Calculated properties

[r²SCAN with HSE06 band edges] CoMg on an amorphous HfO2 substrate (remark: a learned potential made the glass; doubtful): φBp = 4.647 eV